First-principles data

optB88-vdW on rev-vdW-DF2 geometries predicts that an ordered monolayer of the thiol C12H26S (R-SH → RS* + ½ H2, R = dodecyl) on bare CoSi2(111), ending in a Si-Co-Si trilayer (remark: this kind of calculation missed its lab check) has a packing density with the lowest energy per molecule among 3.28, 4.1 and 5.47 of 3.28 molecules/nm².
r2SCAN+rVV10 gives a C atom (in C2H6Al; bonded to 3 H and Al; one of 2 alike) of the adsorbed product of the step O-H* + AlMe3 → O-AlMe2* + CH4 on dehydrated a-SiO2 surface carrying free OH groups (1.4 per nm²) alongside strained, exposed Si atoms (adsorbed at a surface density of 0.69 × 10¹⁴ per cm²) (remark: one small patch, and a learned potential made the glass; the surface is metastable, as it has a lower form; the product may have lower forms) a length of the shortest carbon–hydrogen bond of 1.09 Å, a longest C–H bond length of 1.10 Å, a r(C-Al) of 1.95 Å and a height above the topmost non-hydrogen atom of the adsorbate-free surface of -0.7 Å.
HSE06 hybrid DFT gives N_O near the a-HfO2/a-In3GaZn2O8 interface (0.5 Å into the amorphous In3GaZn2O8 from interface 1, at a site bonded to 1 Ga + 1 Hf + 1 Zn, Fermi level at the VBM of amorphous In3GaZn2O8, against N2 molecules and O2 molecules) (remark: one site in one model; includes a wider rearrangement of the stack; not checked against measurements) a ΔEf, charge state -1 of 6.82 eV.
PBE0-D3(BJ) on r2SCAN+rVV10 geometries predicts that one triplet O2 molecule in amorphous GeO2 (at one cell's lowest site, centred 2.96 Å from the nearest atom of the undisturbed glass, closest contact O to O 2.95 Å) (remark: not checked against measurements; a learned potential made the glass; the search can miss sites where the gas takes an electron or reacts) has a solution energy (relative to the free gas, negative if bound) of -0.18 eV.
DFT (PBEsol) predicts that the band of the O-H stretch of OH bonded to two Hf (one mode per cell) at the reacting site after the step O-H* + RuCp2 → O-Ru(C5H5)* + CpH on HfO2(-111) (monoclinic, hydroxylated, terminal OH 2.3/nm², bridging OH 2.3/nm²) (simulation cell of 1.3 nm²) (remark: not checked against measurements; the product may have lower forms; rough, from few k-points) has an infrared intensity per cell, sum of the two in-plane polarizations of 20 km/mol.
HSE06 hybrid DFT gives F on O's site next to a vacancy of O in theta-Al2O3 in C2/m (charge 0, spin 1/2, on the O site with 3 Al at a mean 1.83 Å and the O site with 3 Al at a mean 1.79 Å, about C1 symmetry, nucleus: O with 3 Al at 1.78 to 1.84 Å, 3.39 Å from the atom with the most spin) a principal component of A(¹⁷O) with the smallest absolute value of -41.0 MHz, an oxygen-17 hyperfine interaction tensor eigenvalue with the middle absolute value of -41.5 MHz, a ¹⁷O HFC principal value Aii (greatest in magnitude) of -53.1 MHz and an A_iso^core(¹⁷O) of 2.09 MHz.
ωB97M-V/SMD//B3LYP-D4 with 12 explicit outer waters plus a DLPNO-CCSD(T) correction found without them gives the formation of [Ti(C2H3O3)(OH)(H2O)4]²⁺ from [TiO(H2O)5]²⁺ and C2H4O3 in aqueous solution with release of H2O (ligand, in any protonation state: glycolate) (remark: not checked against measurements, and ωB97M-V/SMD's mean absolute error on binding constants is 2.5 log units) a log10(Keq) at T = 25 °C of -6.2.
optB88-vdW//rev-vdW-DF2 predicts that the HI(a) → H(a) + I(a) step on a tetragonal WSi2(112) slab with Si termination and a pre-existing O adlayer of 14.5 atoms per nm² (A = 1.24 nm²) (remark: the same calculation in rev-vdW-DF2 missed its lab check on clean surfaces' barriers; the surface itself rearranges; the layer has a lower arrangement that the search missed; the barrier may be too high, as the path starts above the reactants' lowest state; the layer rearranges into a higher form than its reference, and a lower one may exist; may include a further rebuilding of the surface) has a reaction barrier measured from the adsorbed reactant of 2.17 eV.
r2SCAN+rVV10 gives the AlN(0001) slab with F at three per four uppermost Al atoms, after 4.0 N per nm² were each swapped for 3 F (cell area 1.00 nm²) (remark: a rebuilt layer, which a real surface needn't reach; the polar slab has an unscreened field) a change in vacuum level on surface modification, aligned to the potential in the slab interior of 0.40 eV.
HSE06 ΔSCF on r2SCAN+rVV10 geometries gives a C atom (bonded to O and Mo, and to O of the surface) of intact adsorbed Mo(CO)6 on adsorbate-free β-Ga2O3(010) (adsorbed at a surface density of 0.73 × 10¹⁴ per cm²) (remark: not checked against measurements; the surface is metastable, as it has a lower form; less sure, as electrons probably drifted into a level that the hole pulls down) a core-level C 1s binding-energy shift relative to C bonded to O and Mo in gaseous hexacarbonylmolybdenum of 0.44 eV.
HSE06 hybrid DFT gives a complex of Pt on a lattice site and interstitial C (Pt_{Si}–C_{i}) in diamond cubic Si (net spin moment: 0 μB for charge 0, 1 μB for charge -1, metastable defect configuration for charge -1) (remark: the same atoms are lower as another defect; the spin is unsure; such barriers missed their lab check, and real ones can be far lower) a classical electron capture barrier at charge 0 from the configuration coordinate diagram of 0.45 eV, an electron capture barrier from Marcus theory (initial charge state 0) of 0.46 eV and a Marcus barrier for hole capture in charge state -1 of 1.93 eV.
r2SCAN on HSE06 geometries predicts that substitutional Mo on the In site (Mo_{In}) in bixbyite In2O3 in Ia-3, cubic (charge +1, spin 1, on the In site with 6 O at a mean 2.19 Å, about C2 symmetry, nucleus: In with 6 O at 2.13 to 2.28 Å, 3.85 Å from the atom with the most spin, mean of 2 alike) (remark: rough, as it's sensitive to the k-mesh; the isotropic part lacks core polarization) has an isotropic part of the ¹¹⁵In hyperfine interaction of 27.2 MHz and a ¹¹⁵In dipolar hyperfine coupling T (A∥ = A_iso + 2T) of 0.97 MHz.